optB86b-vdW run on MgRh3B (space group Amm2) finished: DOS within ~0.4 eV of EF = 0.656 states/eV per atom